Calculated properties

P substituting for S in UPd2S4 in C2/c (1 in 16) was studied in LDA (remark: doubtful: the cells may differ in a second way, such as a distortion that only some of them made, so their differences needn't come from the stated change), where its net spin magnetic moment per cell equals 6.998 Bohr magnetons.